First-principles data

| crystal | symmetry | functional | remark | highest zone-center phonon [cm⁻¹] |
|---|---|---|---|---|
| SnTaS3Se | P3m1 | rVV10 | without LO-TO splitting | 333 |